ordered AlSb0.5P0.5 (I-42d) was studied in HSE06+SOC, where its undoped Seebeck coefficient at 900 K in the density-of-states scattering model equals -576 uV/K. ZrPbO4 (I41md) was studied in r2SCAN+SOC, where its undoped Seebeck coefficient at 900 K in the density-of-states scattering model equals -760 uV/K. Within HSE06+SOC, ScSe2 (C2/m) is found to have an undoped Seebeck coefficient at 900 K in the density-of-states scattering model of -608 uV/K. PtS2 (platinum disulfide) (R-3m) was studied in r2SCAN+SOC (remark: The undoped crystal's own electrons and holes change the coefficient by 10 μV/K or more up to 10¹⁹ per cm³ at 900 K, and the second set's often at heavier doping and lower temperature too. Those values, of which some even have their sign reversed, hang on the gap, and on giving electrons and holes the same relaxation time. r2SCAN usually makes a gap too narrow. HSE06 gives these bands a gap of 1.55 eV), where its undoped Seebeck coefficient at 600 K in the density-of-states scattering model equals -543 uV/K and its undoped Seebeck coefficient at 900 K in the density-of-states scattering model equals -281 uV/K.